The (100) face of YbNi$_{2}$Si$_{2}$ in I4/mmm (3.9 Å film) was studied in r²SCAN+SOC (remark: doubtful: it includes the strain energy of another functional's geometry), where its γ$_{surf}$ equals 1.74 J/m2.